{"formula": "Mn2SeS", "sg": "R-3m", "case": "element: Mn", "xc": "PBEsol+U+V", "mean U by linear response [eV]": 5.72, "mean V to the ligands by linear response [eV]": 0.29, "d share of the valence-band top by PBEsol+U+V [%]": 10}
{"formula": "RhAgCs2F6", "sg": "Fm-3m", "case": "element: Rh", "xc": "PBEsol+U+V", "mean U by linear response [eV]": 6.31, "mean V to the ligands by linear response [eV]": 1.85, "d share of the valence-band top by PBEsol+U+V [%]": 79}